CH3C(C)CCH2* + O* → CH3C(C)CCH* + OH* on Ru(0001) was studied in RPBE//rev-vdW-DF2, where its barrier height from the separately adsorbed reactants equals 1.53 eV.
Within optB88-vdW//rev-vdW-DF2, MoO2Br2* + Zn* → MoO2Br* + ZnBr* on Mo(110) (remark: the same calculation in rev-vdW-DF2 missed its lab check; only an estimate, as no saddle converged) is found to have a barrier height from the separately adsorbed reactants of 1.31 eV.